YGa2/N-terminated diamond(111) Schottky contact by r2SCAN with HSE06 band edges (remark: this method failed its lab check) -> n-type Schottky barrier height 0.51 eV, p-type Schottky barrier height 4.79 eV